Relaxed structures from a DFT study of N on O's site next to N on O's site in La2O3 (P-3m1); on the O site with 6 La at a mean 2.73 Å and the O site with 4 La at a mean 2.39 Å

They can include metastable forms, forms that only their symmetry keeps from distorting, and reference structures, such as a clean host or a free molecule. Many lattices were held, and may come from another functional. Learned potentials proposed many of the starting structures, and made any amorphous part.

A supercell with the defect (48 La, 2 N and 70 O atoms, charge -1, net moment 1 μB), relaxed in HSE06:
120
Lattice="0 13.6321 0 11.8057 -6.816 0 0 -6.816 -12.254" pbc="T T T"
O 4.03 -6.76 -12.195
O 7.883 -6.813 -12.248
O 5.901 -3.397 -12.246
O 9.789 -3.431 -12.221
O 1.954 -3.343 -12.222
O 0 -0.012 -12.246
O 3.926 -0.012 -12.246
N 11.78 0.015 -12.233
O 1.965 3.285 -12.192
O 5.966 3.371 -12.23
La 1.976 5.684 -10.758
La 9.841 -7.955 -10.725
La 5.906 -7.945 -10.74
La 3.958 -4.556 -10.728
La 0.017 -4.513 -10.732
La 7.894 -4.545 -10.728
La 1.972 -1.153 -10.719
La 9.827 -1.165 -10.735
La 5.897 -1.143 -10.729
La 0.028 2.265 -10.726
La 3.919 2.262 -10.736
La 7.862 2.267 -10.745
O 7.879 -9.091 -10.076
O 1.981 -5.67 -10.073
O 5.931 -5.675 -10.06
O 9.852 -5.69 -10.065
O 3.939 -2.275 -10.058
O 7.864 -2.276 -10.069
O 5.896 1.122 -10.078
O 9.86 1.124 -10.108
O 0.01 4.534 -10.071
O 3.947 4.536 -10.103
O 11.804 -9.077 -10.048
O 1.97 1.108 -10.04
O 11.803 -11.352 -8.292
O 5.902 -7.955 -8.302
O 9.834 -7.959 -8.277
O 3.954 -4.548 -8.29
O 7.889 -4.542 -8.282
O 1.971 -1.151 -8.258
O 5.904 -1.145 -8.29
O 9.838 -1.14 -8.297
O 0.013 2.274 -8.279
O 3.927 2.276 -8.297
O 7.87 2.26 -8.317
O 1.975 5.687 -8.316
La 9.839 1.136 -7.661
La 3.93 4.546 -7.656
La 5.919 -5.684 -7.64
La 9.855 -5.686 -7.636
La 0 -2.271 -7.611
La 3.939 -2.279 -7.62
La 7.872 -2.273 -7.635
La 1.974 1.124 -7.617
La 5.893 1.128 -7.646
La 7.867 4.528 -7.649
La 0.015 4.552 -7.65
La 1.975 7.961 -7.646
O 7.849 -6.82 -6.122
O 11.762 -6.796 -6.138
O 1.976 -3.478 -6.14
O 5.919 -3.411 -6.129
O 9.834 -3.391 -6.116
O 3.993 0.032 -6.144
O 7.873 0.001 -6.129
O 5.902 3.403 -6.135
O 9.798 3.38 -6.15
O 1.976 3.456 -6.147
O -0.001 6.821 -6.136
O 3.937 6.806 -6.128
La 9.818 -7.945 -4.62
La 3.922 -4.546 -4.607
La 7.854 -4.532 -4.616
La 11.789 -4.53 -4.621
La 5.9 -1.123 -4.606
La 9.832 -1.136 -4.616
La 3.951 2.283 -4.618
La 7.874 2.272 -4.615
La 1.972 5.676 -4.616
La 5.898 5.688 -4.615
La 0 9.064 -4.62
La 1.95 -1.128 -4.517
O 9.819 -5.671 -3.977
O 3.951 -2.28 -3.983
O 7.867 -2.265 -3.957
O 11.802 -2.257 -3.968
O 5.909 1.142 -3.954
O 9.83 1.13 -3.959
O 1.971 1.184 -4.013
O 7.854 4.541 -3.965
O 11.763 4.513 -4.016
O 3.94 4.551 -3.958
O 1.967 7.942 -3.957
O 5.896 7.954 -3.958
O 7.853 -4.532 -2.182
O 11.788 -4.525 -2.206
O 5.903 -1.127 -2.168
O 9.834 -1.134 -2.175
O 11.799 2.244 -2.182
O 3.951 2.29 -2.178
O 7.873 2.277 -2.171
O 1.968 5.675 -2.18
O 5.898 5.687 -2.172
O 9.813 5.685 -2.205
O 3.927 9.085 -2.17
N 1.934 -1.119 -2.124
La 9.825 -5.673 -1.542
La 7.863 -2.269 -1.514
La 11.802 -2.266 -1.523
La 3.898 -2.249 -1.532
La 1.972 1.148 -1.548
La 5.898 1.14 -1.512
La 9.83 1.132 -1.516
La 7.861 4.548 -1.523
La 11.796 4.529 -1.549
La 3.932 4.554 -1.516
La 1.963 7.951 -1.513
La 5.897 7.963 -1.515
O 9.842 -3.38 0
O 7.85 6.81 -0.004
